{"formula": "Co2NiCu", "sg": "Imm2", "case": "+1.2% shear deformation between [100] and [010]", "xc": "DFT (r2SCAN)", "magnetization M [μ_B/atom]": 1.06}
{"formula": "WP", "sg": "P6_3/mmc", "case": "at 2.5 GPa, starting from the wurtzite structure", "xc": "DFT (r2SCAN)", "remark": "doubtful: it includes the strain energy of another functional's geometry", "H − H(WC-type) [meV/atom]": 748.7}